{"formula": "Al at the (11-23)[1-100] symmetric tilt grain boundary of hcp Ru", "case": "substituting on the most compressed Ru site, one solute atom per 0.83 nm²", "xc": "r2SCAN", "remark": "this method missed its lab check", "energy change on moving the solute from a substitutional site in bulk Ru to the segregation site [eV]": -0.19}